1. Mo(HBr)(NH)Br2 on β-Mo2N(001) with both Mo and N atoms in the terminating layer: rev-vdW-DF2 (remark: some starts fell apart, so it may be short-lived) nearest surface N distance from adsorbate Mo 2.00 Å, minimum Mo(ads)-Mo(surf) bond distance 2.63 Å, nearest surface Mo distance from adsorbate Br 2.63 Å, nearest surface Mo distance from adsorbate N 2.12 Å, longest intra-adsorbate Mo-Br bond length 2.90 Å, d(Br–H) in the adsorbate 1.45 Å